Computed values

normal Si-O bond at the orthorhombic HfO$_{2}$(100)/amorphous SiO$_{2}$ interface, 0.6 Å into the amorphous SiO2 from interface 1, total charge 0, reaction: Si-O + H2 → Si-H + H-O by DFT-r2SCAN (remark: one path at one site in one model; may include a change elsewhere in the stack; not checked against measurements) → energy of the initial state with respect to the neutral site plus free H$_{2}$ -0.07 eV, energy of the transition state with respect to the neutral site plus free H$_{2}$ 2.76 eV, E$_{FS}$ − E(site⁰) − E(H$_{2}$, gas) 2.19 eV